Calculated properties

MeOH adsorbed on fluorinated bixbyite Y2O3(111), with 9.3 F per nm² (adsorbed without dissociation, 0.52/nm²) was studied in r2SCAN+rVV10 (remark: one of several forms of this termination), where its length of the shortest adsorbate-to-surface O-Y bond equals 2.38 Å, its largest adsorption-induced change in C-O bond length equals 0.011 Å, its largest adsorption-induced change in C-H bond length equals -0.007 Å and its largest adsorption-induced change in O-H bond length equals 0.004 Å.